DFT results

Q: What does DFT (PBEsol) give for SrAg4Zn (space group No. 187) (+3% (0001) biaxial strain)?
A: The density of states within about 0.2 eV of the Fermi level is 0.428 states/eV per atom, the energy relative to the unstrained cell is 11.53 meV/atom and the mean in-plane stress, positive in tension is 2.692 GPa.

Q: What does DFT-LDA give for Au2CuSn (space group No. 225) (under an applied pressure of 6 GPa)?
A: The density of states within about 0.2 eV of the Fermi level is 0.266 states/eV per atom and the mean Fermi velocity is 9.244 10⁵ m/s.

Q: What does WC give for Ni4IrCu2 (space group No. 12)?
A: The density of states within about 0.2 eV of the Fermi level is 1.418 states/eV per atom.

Q: What does DFT (PBEsol) give for KLiHgAs (space group R3m)?
A: The density of states within about 0.2 eV of the Fermi level is 0.640 states/eV per atom and the mean Fermi velocity is 2.943 10⁵ m/s.

Q: What does SCAN give for Mo4AlRuN2 (space group No. 187)?
A: The density of states within about 0.2 eV of the Fermi level is 0.611 states/eV per atom.

Task: estimate the WC result for PtZn7 (space group No. 225) (+0.5% (110) biaxial strain).
Answer: density of states within about 0.2 eV of the Fermi level 0.216 states/eV per atom

Q: What does DFT (PBEsol) give for ZnSbAs (space group No. 156)?
A: The density of states within about 0.2 eV of the Fermi level is 0.378 states/eV per atom, the shear modulus (Hill average) is 32.91 GPa, the Young's modulus (Hill average) is 85.17 GPa, the elastic constant C11 is 114.5 GPa, the elastic constant C12 is 40.28 GPa and the elastic constant C13 is 54.82 GPa.

Task: estimate the r2SCAN meta-GGA result for CoPd (space group No. 166) (under an applied pressure of 9 GPa).
Answer: density of states within about 0.2 eV of the Fermi level 0.931 states/eV per atom, mean Fermi velocity 4.098 10⁵ m/s, spin polarisation near the Fermi level -73.56 % and largest spin moment on one atom 2.079 μB
Experimentally, CoPd (phase not stated) at ambient pressure has an ordered moment of 2 μB (for Co, neutron diffraction).

Q: What does DFT-LDA give for BaIrGa2 (space group No. 166)?
A: The density of states within about 0.2 eV of the Fermi level is 0.690 states/eV per atom and the mean Fermi velocity is 5.276 10⁵ m/s.

Task: estimate the WC result for Zr6RuGa2 (space group No. 189).
Answer: density of states within about 0.2 eV of the Fermi level 1.050 states/eV per atom

Task: estimate the DFT-LDA result for LuRu (space group No. 221).
Answer: density of states within about 0.2 eV of the Fermi level 1.002 states/eV per atom and mean Fermi velocity 5.092 10⁵ m/s

Q: What does HSE12s give for Co3NiGe4 (space group No. 12)?
A: The density of states within about 0.2 eV of the Fermi level is 0.237 states/eV per atom.

Task: estimate the SCAN+rVV10 result for NiO2F (space group No. 20).
Answer: density of states within about 0.2 eV of the Fermi level 0.523 states/eV per atom

Q: What does PBEsol+SOC give for ZrPo (space group P63/mmc) (+1.5% uniaxial strain along [1-100])?
A: The density of states within about 0.2 eV of the Fermi level is 0.333 states/eV per atom, the energy relative to the unstrained cell is 1.425 meV/atom and the uniaxial stress, positive in tension is 1.237 GPa.

Task: estimate the PBEsol+SOC result for Dy3Ag3Si2Ge (space group P-62m).
Answer: density of states within about 0.2 eV of the Fermi level 2.578 states/eV per atom, largest spin moment on one atom 4.592 μB and largest orbital moment on one atom, in size 3.086 μB

Q: What does LAK give for Sr2Zn3Al5 (space group No. 115) (+3% biaxial (110) strain at constant perpendicular cell length) (remark: doubtful)?
A: The density of states within about 0.2 eV of the Fermi level is 0.340 states/eV per atom.

Q: What does WC give for TiAl3-type VPt3?
A: The density of states within about 0.2 eV of the Fermi level is 0.929 states/eV per atom, the mean Fermi velocity is 3.093 10⁵ m/s, the spin polarisation near the Fermi level is 27.46 % and the largest spin moment on one atom is 0.529 μB.
Experimentally, VPt3 (phase not stated) has an ordered moment of 1 μB (for V, 1.7 K, atomically ordered).

Task: estimate the r2SCAN+SOC result for Co2VSi2 (space group I4/mmm) (remark: doubtful: a missing or small moment may come from starting with too little spin, or none).
Answer: density of states within about 0.2 eV of the Fermi level 0.585 states/eV per atom

Q: What does r2SCAN meta-GGA give for CdScPdNi (space group F-43m)?
A: The density of states within about 0.2 eV of the Fermi level is 0.625 states/eV per atom, the mean Fermi velocity is 5.539 10⁵ m/s, the shear modulus (Hill average) is 25.91 GPa, the Young's modulus (Hill average) is 72.73 GPa, the elastic constant C11 is 134.1 GPa and the elastic constant C12 is 121.1 GPa.

Q: What does DFT-LDA give for CaAgBi (space group P-6m2) (on the lattice of CaAgSb)?
A: The density of states within about 0.2 eV of the Fermi level is 0.301 states/eV per atom.

Q: What does HSE06+D3(BJ) give for 1T-HfTe2 (uniaxial [11-20] strain of +1.6%, laterally clamped)?
A: The density of states within about 0.2 eV of the Fermi level is 0.061 states/eV per atom.

Task: estimate the r2SCAN+SOC result for CsFe2Bi2 (space group No. 139).
Answer: density of states within about 0.2 eV of the Fermi level 0.445 states/eV per atom, largest spin moment on one atom 2.714 μB and largest orbital moment on one atom, in size 0.087 μB

Task: estimate the rev-vdW-DF2 result for HfIrAu (space group No. 63).
Answer: density of states within about 0.2 eV of the Fermi level 0.453 states/eV per atom

Q: What does DFT (PBEsol) give for YCoSi2 (space group No. 63)?
A: The density of states within about 0.2 eV of the Fermi level is 0.498 states/eV per atom.